When RbAgTe (P213) is calculated with r2SCAN meta-GGA, the minimum directional electron effective mass is 0.24 m_e, the largest principal value of the conduction-band effective mass tensor is 0.24 m_e, the electron DOS mass is 0.23 m_e, the splitting between the lowest and next conduction bands at the conduction band minimum is 1.43 eV, the minimum interband spacing to the next-higher band over near-edge electron states is 1.23 eV and the minimum eigenvalue of the hole effective-mass tensor is 1.33 m_e.